First-principles data

| formula | space group | system | theory | remark | result | observed |
|---|---|---|---|---|---|---|
| β-V2O5 | P21/m | ε_[100] = +1.2%, uniaxial | HSE06+D3(BJ) | - | calculated VBM–CBM gap 3.05 eV | V2O5 (Pmmn): band gap = 2.17 eV (n-type, bulk oxide) |
| triclinic Zn3As2O8 | P-1 | - | r2SCAN+rVV10 | - | directionally averaged hole effective mass (harmonic mean) 1.695 m0 | - |
| tetragonal ZrGaAl2 | I4/mmm | at 10 gigapascals | MACE-MPA-0 (machine-learned potential) | - | lowest zone-centre optic mode frequency (negative when imaginary) 94.74 cm^-1 | - |
| triclinic Zn6Se2TeS3 | P1 | - | DFT-r2SCAN | - | directionally averaged hole effective mass (harmonic mean) 0.362 m0; Hill-averaged shear modulus G_H 31.69 GPa; aggregate Young's modulus Y (VRH) 82.23 GPa; maximum zone-centre vibrational frequency of the computational cell 313.2 cm^-1; energy relative to the composition-weighted average of Zn3SeTe2 and Zn3SeS2 in their Cc forms 20.71 meV per atom; Poisson's ratio (Voigt–Reuss–Hill average) 0.297 | - |
| orthorhombic SrMg3Ga | Cmcm | - | DFT-r2SCAN | - | formation energy -0.17 eV per atom | - |
| monoclinic Pd4AuSn | C2/m | ε_[001] = +1.5%, uniaxial | DFT-r2SCAN | - | a-axis length 8.882 Å; cell parameter along the b axis 3.891 Å; length of lattice vector c 5.900 Å; calculated density 12.71 g/cm³; average nearest-neighbor distance 2.786 Å; shortest bond length from Au to its first coordination sphere 2.813 Å | - |
| monoclinic Fe2Mn3Ni | C2/m | - | DFT-PBEsol | not the ground state; doubtful | average volume per atom 10.3 A^3/atom | - |
| tetragonal MgHg4STe4 | I-4m2 | - | DFT (LDA) | - | lowest zone-centre optic mode frequency (negative when imaginary) 10.75 cm^-1 | - |
| trigonal ScGeIO6 | P312 | - | mBJ | - | conduction-band effective mass 0.81 m0 | - |
| Ti2Sn2PtS10 | P-3m1 | - | rVV10 | - | calculated lowest direct bandgap 0.305 eV | - |
| cubic Pd7Sn | Fm-3m | - | MACE-MPA-0 (machine-learned potential) | - | lowest zone-centre optic mode frequency (negative when imaginary) 65.58 cm^-1 | - |
| monoclinic InSbS3 | C2/m | - | HSE06+D3(BJ) | - | formation energy -0.52 eV per atom | - |